r2SCAN run on TcLi3O4 (#59) finished: volume = 10.1 Å³ per atom
r2SCAN run on Ga2AuAg2 (#15) finished: width of hyperbolic range = 0.00 eV, mean interband ε2 from 800 to 2500 nm = 55
r2SCAN run on RhGe2 (#12) finished: states at the Fermi level per eV per atom of its element (Rh 4d) = 0.32, states at the Fermi level per eV per atom of its element (Ge 4s) = 0.035, states at the Fermi level per eV per atom of its element (Ge 4p) = 0.20
r2SCAN+U run on FeNi3Ac4O12 (#2) finished: states at Fermi level with spin-orbit coupling = 0.12 per eV per atom
r2SCAN run on Cu7Pt5 (#3) finished: volume = 13.3 Å³ per atom
r2SCAN run on In5Ba4 (#194) finished: energy of formation = -0.56 eV per atom
r2SCAN run on Y3Mg3PdPtCu (P-6) finished: colour CIELAB (L*) = 83, colour CIELAB (a*) = -2, colour CIELAB (b*) = 9, colour CIELAB (C*) = 9
r2SCAN run on TbLiGe (#189) finished: interband ε2 (3 eV) = 14, interband ε2 (5 eV) = 6.0